DFT results

InGaZnO4 in a low-density amorphous state at 5.24 g/cm³, O atom (bonded to 2 Ga and 1 Zn; 2.65 Å from the defect) at interstitial H (charge +1; as a hydroxyl; nearest metals Ga at 2.4 Å, Zn at 2.5 Å, Ga at 2.7 Å, Ga at 3.4 Å and Zn at 3.5 Å) by r2SCAN (remark: such values missed their lab check; a learned potential made the glass) => nuclear quadrupole coupling constant C_Q of ¹⁷O 5.86 MHz, quadrupolar asymmetry parameter η_Q 0.34